Computed values

| compound | system | method | remark | surface energy (mean of both faces, relative to the crystal and free HF at 0 K) [J/m2] | energy relative to the bulk monoclinic (P21/c) phase and free HF at 0 K [meV per cation] | energy of the crystal that it was cut from relative to the bulk monoclinic (P21/c) phase [meV per cation] | energy change from the bare film (per HF taken up, negative if favorable) [eV] |
|---|---|---|---|---|---|---|---|
| free-standing Hf$_{0.5}$Zr$_{0.5}$O$_2$ slab (parent phase: polar orthorhombic Pca21, orientation: (010), cation layers: 6) | polar axis c, Hf and Zr in alternate planes, with 1 HF taken up on each face per 27 Å² cell | HSE06 on r2SCAN+rVV10 geometries | not checked against measurements | 0.5 | 196.7 | 66.5 | -2.251 |